DFT results

| formula | space group | theory | elastic constant C44 [GPa] | Poisson's ratio (Hill average) | longitudinal speed of sound in a polycrystal [km/s] | transverse speed of sound in a polycrystal [km/s] | elastic Debye temperature [K] |
|---|---|---|---|---|---|---|---|
| Ta3Nb3Pt2 | R32 | SevenNet-0 (machine-learned potential) | 49.15 | 0.412 | 4.191 | 1.618 | 209.8 |
| Ta2HfW5 | P-4m2, No. 115 | SevenNet-l3i5 (machine-learned potential) | 49.44 | 0.414 | 4.265 | 1.630 | 213.8 |
| Zr2CoRh | P4/mmm | MACE-MPA-0 (machine-learned potential) | 31.95 | 0.398 | 4.682 | 1.925 | 251.4 |
| Pb3MgSe4 | P4/mmm, No. 123 | PET-OMat-S (machine-learned potential) | 13.32 | 0.285 | 3.327 | 1.824 | 199.1 |